| Formula | Symmetry | Case | Theory | Remark | Initial-state contribution to the S 2p core-level shift relative to substitutional S on the Si site in charge state 0 [eV] |
|---|---|---|---|---|---|
| diamond cubic Si | Fd-3m | S on Si's site next to interstitial O, charge 0, atom: S with 3 Si at 2.20 to 2.65 Å and 1 O at 2.65 Å, part of the defect | r²SCAN ΔSCF | such values missed their lab check, which had only other elements; one k-point can split like atoms by about 0.3 eV | -1.22 |